Simulation summary

According to optB88-vdW, WVS3Se (P3m1) has a net magnetic moment μ of 0.1 μ_B/atom.
At the HSE06 hybrid DFT level, Sc2MnFeAu8 (I4/mmm) shows a net magnetic moment μ of 0.7 μ_B/atom.